First-principles data

| formula | symmetry | case | theory | result |
|---|---|---|---|---|
| tetragonal CdZnTiSe4 | I-4, #82 | - | hybrid DFT (HSE06) | calculated energy band gap 2.10 eV |
| trigonal VPtS3Se | P3m1, #156 | ferromagnetic (10-10) planes stacked antiferromagnetically | M06-SX | net spin moment 0.03 μ_B/atom |